{"formula": "H2O on (1×1)-H/Ru(0001), H at fcc sites", "case": "0.99 intact molecules per nm²", "xc": "r2SCAN+rVV10", "net charge of the adsorbed species by Bader partitioning [e]": 0.01, "work function change upon adsorption [eV]": -0.09}